First-principles data

Ag at the Mo(001)/TiN(001) coincidence interface, most stable site, one solute atom per 0.79 nm², matched at 8:9 surface cells, rotated by 45°, TiN strained by -0.7% and -0.7% / DFT (r2SCAN) (remark: an idealized interface, with no sites tried inside the TiN) / closest Ag-Ti separation at the solute atom: 2.63 angstrom / closest Ag-Mo separation at the solute atom: 2.74 angstrom / closest Ag-N separation at the solute atom: 3.32 angstrom / net atomic charge of the Ag solute (Bader): -0.82 e / Ag solute Voronoi volume: 16.5 Å³
Ru in P63/mmc, free-standing 1.17 nm thick (10-10) film, 10 atomic layers, both faces Ru-terminated and cut 0.78 Å above the next layer, with 8.7 O atoms/nm² adsorbed in an ordered layer on the top face / DFT (r2SCAN) (remark: this method missed its lab check on elements' work functions; magnetic here, unlike the bulk, perhaps spuriously) / (Φ_top + Φ_bottom)/2: 5.29 eV
Si dangling bond (backed by two O and one Si) with added Cl near the interface of SiO2 on Si(110), 1.4 Å into the amorphous SiO2 from interface 1 / DFT (r2SCAN) (remark: one site in one model; the site was built around H, so may be tight; a lower structure may be missing; not checked against measurements) / passivation energy relative to Cl2 molecules (negative if exothermic) with the Fermi level at Si midgap: -2.91 eV / ΔE_rxn for passivation (HCl in, 1/2 H2 out, EF at Si midgap, neg. = exothermic): -1.95 eV
indium vacancy with 3 incorporated hydrogen atoms near the interface of amorphous Al2O3 on amorphous In3GaZn2O8, 2.3 Å into the amorphous In3GaZn2O8 from interface 1 / hybrid DFT (HSE06) (remark: one site in one model; the defect moves or rebonds away from this site; not checked against measurements) / EB (bound if positive) relative to 3 separate interstitial H atoms at 5.3 Å in a-In3GaZn2O8, for EF = E_midgap(a-In3GaZn2O8): -0.80 eV
gas-phase dissociation SH(OEt)⁻ → S(OEt)⁻ + H / ωB97M-V//ωB97X-D3(BJ) (remark: not checked against measurements) / D(0 K): 1.82 eV
P-doped amorphous SiO2 (PSG) with eight Si atoms for every P atom (simulation cell Si32P4O74), reaction Si-O + HBr → Si-Br + H-O of one molecule with one Si-O bond, at one 1.63 Å bond picked for a low transition state, with the attacked Si bonded to 4 O, and the leaving O to 2 Si at an angle of 127° to the bond / rev-vdW-DF2 on r2SCAN+rVV10 geometries (remark: not checked against measurements; the glass is a bond-switching model) / pre-reactive complex energy relative to the separated reactants (free molecule and empty glass): -0.24 eV
N occupying the oxygen site in amorphous 5:1:6 In-Ga-Zn oxide, at an O site originally bonded to In at 2.14 Å, In at 2.20 Å, In at 2.21 Å / hybrid DFT (HSE06) (remark: a learned potential made the glass; not checked against measurements, and a related check on crystals missed; a single hole may be bound too weakly; one site in one model) / effective electron–electron correlation energy U: -0.61 eV
gas-phase reaction Zr(NMe2)2(OH)2 → Zr(NMe2)(OH)2 + NMe2 / a collision-limit estimate on CCSD(T)//PBE0-D3(BJ) (remark: not checked against measurements) / upper bound on log10(k∞/s⁻¹) at 200 °C: -20.8 / upper bound on log10(k∞/s⁻¹) at 300 °C: -13.9 / upper bound on log10(k∞/s⁻¹) at 400 °C: -9.1
In-substituted wurtzite GaN (16.7% cation-site substitution), (0001) film at -2% biaxial strain, one quasi-random Ga40In8N48 cell / DFT-LDA (remark: the same calculation in r2SCAN+rVV10 missed its lab check) / ion-clamped dielectric constant perpendicular to c: 5.88 / out-of-plane optical dielectric constant (parallel to c): 6.25
amorphous In-Ga-Zn-O (In:Ga:Zn = 1:3:6), Zn atom (bonded to 4 O; 3.68 Å from the defect) (the higher in shift of 2 such) at an O vacancy holding one H (charge -1; as H on metal; the missing O was bonded to 1 Ga and 3 Zn; nearest metals Zn at 1.4 Å, Zn at 1.4 Å, Zn at 1.6 Å, Zn at 3.4 Å and Zn at 3.4 Å) / DFT (r2SCAN) (remark: not checked against measurements; a learned potential made the glass; metals trap two of the electrons, and in HSE06 such forms are almost never as stable as charge +1; without the cell's charged background, about 0.2 eV higher per unit of positive charge; with the core hole its sign may differ) / initial-state contribution to the Zn 1s binding energy shift from the average over Zn atoms in the defect-free film: 0.20 eV / defect-induced initial-state shift in the Zn 1s binding energy of the same atom: 0.02 eV
TiC (titanium carbide) in Fm-3m, no. 225, vacancy-mediated migration of Co, on C's site, paired with a vacancy of C / DFT (r2SCAN) / cobalt Bader net charge in the minimum-energy state: -0.91 e / local magnetic moment on Co in the most stable configuration: 0.0 μB / relaxation volume in the lowest-energy state: 10.3 Å³ / d_min(Co-Ti) in the lowest-energy configuration: 2.06 angstrom / d_min(Co-C) in the lowest-energy configuration: 2.18 angstrom
rock-salt MgO with 4 Be for Mg in 16 formula units, one quasi-random cell, (111) film at -1% biaxial strain, space group P1 / r2SCAN+rVV10 (remark: not checked against measurements; for one orientation of the dopants) / strain energy relative to the unstrained cell: 4.0 meV per formula unit / mean in-plane stress σ∥ (tension positive): -3.6 GPa